Computed values

HSE06 on r2SCAN geometries run on Si-doped Ge (Fd-3m, 6.8×10²⁰ cm⁻³, 1.56 at.% substitutional Si), periodically repeated neutral dopants, lattice constants fixed at the undoped r2SCAN values, no SOC, L-point conduction band edge (remark: this method missed its lab check; the band edge that is followed isn't the host's outermost in this method) finished: theoretical change in the band gap on doping (between the host-like band edges) = 0.013 eV